DFT results

compound, symmetry, case, method, remark, result
Ba2InSbP, P21/m, at 0.5 GPa, DFT (LDA), -, "near-Fermi-level density of states (DOS, window half-width ≈ 0.2 eV) 0.443 states/eV per atom"
Ba2AuAg3Sn4, P-4m2, -, revTPSS, -, "near-Fermi-level density of states (DOS, window half-width ≈ 0.2 eV) 0.525 states/eV per atom"
IrSnSe4, P2/m, on the lattice of IrSnS4, MS0, -, "near-Fermi-level density of states (DOS, window half-width ≈ 0.2 eV) 0.304 states/eV per atom"
hexagonal TiB2, -, -, DFT-PBEsol, -, "near-Fermi-level density of states (DOS, window half-width ≈ 0.2 eV) 0.130 states/eV per atom"
GeSn8C, Cm, -, DFT (LDA), -, "near-Fermi-level density of states (DOS, window half-width ≈ 0.2 eV) 0.144 states/eV per atom"
Hf4InC2As, P-6m2, -, DFT-PBEsol, -, "near-Fermi-level density of states (DOS, window half-width ≈ 0.2 eV) 0.401 states/eV per atom"
ScFe2AlO6, P4/mmm, -, optPBE-vdW, -, "near-Fermi-level density of states (DOS, window half-width ≈ 0.2 eV) 0.494 states/eV per atom; electron spin polarization in an energy window around E_F -36.80 %; largest atomic spin magnetic moment 2.305 μ_B"
bcc Au, -, -, DFT-HSE06, -, "near-Fermi-level density of states (DOS, window half-width ≈ 0.2 eV) 0.232 states/eV per atom; average v_F 16.98 10⁵ m/s"
Co2NiAl, Fm-3m, -, SCAN, -, "near-Fermi-level density of states (DOS, window half-width ≈ 0.2 eV) 0.325 states/eV per atom; average v_F 5.072 10⁵ m/s; electron spin polarization in an energy window around E_F 20.94 %; largest atomic spin magnetic moment 1.243 μ_B"
Zr2NbSi2, P4/mbm, -, WC, -, "near-Fermi-level density of states (DOS, window half-width ≈ 0.2 eV) 0.421 states/eV per atom"
Ti5Ru3, Im-3m, -, LDA+SOC, -, "near-Fermi-level density of states (DOS, window half-width ≈ 0.2 eV) 1.139 states/eV per atom; largest atomic spin magnetic moment 0.001 μ_B"
VCu3, P63/mmc, -, DFT-HSE06, not the ground state, "near-Fermi-level density of states (DOS, window half-width ≈ 0.2 eV) 0.338 states/eV per atom; electron spin polarization in an energy window around E_F 0.72 %; G_VRH 42.32 GPa; E_VRH 113.0 GPa; C11 174.6 GPa; C12 108.5 GPa"
CrCu2ZnN, P4/mmm, -4.5% biaxial strain in the (001) plane, DFT-r2SCAN, -, "near-Fermi-level density of states (DOS, window half-width ≈ 0.2 eV) 0.276 states/eV per atom; electron spin polarization in an energy window around E_F -9.38 %; largest atomic spin magnetic moment 2.806 μ_B"
BaSrPt2Al3, Cm, -, DFT-r2SCAN, -, "near-Fermi-level density of states (DOS, window half-width ≈ 0.2 eV) 0.449 states/eV per atom"
Pd2NiSn4, R-3m, +4.5% uniaxial strain along [1-100], DFT-HSE06, -, "near-Fermi-level density of states (DOS, window half-width ≈ 0.2 eV) 0.293 states/eV per atom; energy difference ΔE with respect to the unstrained lattice 7.819 meV per atom; uniaxial stress (+ tensile, − compressive) 2.813 GPa"
TiNb2Ru4Al, R-3m, -, DFT (LDA), -, "near-Fermi-level density of states (DOS, window half-width ≈ 0.2 eV) 0.441 states/eV per atom"